DFT results

DFT-r2SCAN gives a dangling bond on a Ga atom back-bonded to two As and one O, near the interface between Al2O3 and In0.5Ga0.5As(001) terminated by cations (0.5 Å into the In0.5Ga0.5As from interface 1, the upper cation-terminated (001) face of In0.5Ga0.5As against Al2O3, total charge 0, reaction: among the atoms of Ga-H + HCl, a step that breaks Cl-H and forms In-Cl, Al-O and H-H) (remark: one path at one site in one model; a more direct path may be much lower; the H2 is bound to the site; not checked against measurements) a transition-state energy ETS referenced to the isolated neutral passivated dangling bond and HCl(g) of -0.01 eV.